First-principles data

Task: estimate the harmonic transition-state theory on r2SCAN+rVV10//rev-vdW-DF2 result for the reaction RuCl2(CO)3* → RuCl(CO)3* + Cl* on Ru(0001) precovered with 15.7 Zn per nm² (1.02 nm² cell) (remark: the same calculation in rev-vdW-DF2 missed its lab check on clean surfaces' barriers; it may split as it lands; may be too fast, as any rise to the separated fragments isn't counted).
Answer: log10(k_f/s⁻¹) at 200 °C 12.9, log10(k_f/s⁻¹) at 300 °C 12.9 and log10(k_f/s⁻¹) at 400 °C 13.0

Task: estimate the harmonic transition-state theory on rev-vdW-DF2 result for the reaction (CH3)3CNH2* → CH3C(CH2)(CH3)NH2* + H* on Mo(110) precovered with 1.7 PhEt per nm² (1.75 nm² cell, PhEt: ethylbenzene) (remark: this method missed its lab check on clean surfaces' barriers; the layer rearranges into a higher form than its reference, and a lower one may exist; the search may have missed a lower arrangement of the layer; may be too fast, as any rise to the separated fragments isn't counted).
Answer: log10(k_f/s⁻¹) at 200 °C 4.5, log10(k_f/s⁻¹) at 300 °C 5.8 and log10(k_f/s⁻¹) at 400 °C 6.7

Q: What does harmonic transition-state theory on RPBE//rev-vdW-DF2 give for the reaction Ir(hfac)(CO)2* → Ir(CO)2* + hfac* on Ir(111) precovered with 5.6 CO per nm² (1.61 nm² cell, hfac: hexafluoroacetylacetonate) (remark: DFT didn't follow the whole path; may be too fast, as any rise to the separated fragments isn't counted; the reactant is unbound in this method, so this means little)?
A: The log10(k_f/s⁻¹) at 200 °C is 4.9, the log10(k_f/s⁻¹) at 300 °C is 6.3 and the log10(k_f/s⁻¹) at 400 °C is 7.3.

Task: estimate the harmonic transition-state theory on rev-vdW-DF2 result for the reaction Rh(CH2CHCH2)3* + H* → Rh(CH2CHCH2)2* + CH3CHCH2* on Rh(211) precovered with 11.2 H per nm² (1.78 nm² cell) (remark: this method missed its lab check on clean surfaces' barriers; a lower path, on which other bonds change too, may exist; the barrier may be too low, as DFT didn't follow the whole path; may be too fast, as any rise to the separated fragments isn't counted).
Answer: log10(k_f/s⁻¹) at 200 °C, per site at unit coverages 8.3, log10(k_f/s⁻¹) at 300 °C, per site at unit coverages 9.3 and log10(k_f/s⁻¹) at 400 °C, per site at unit coverages 10.1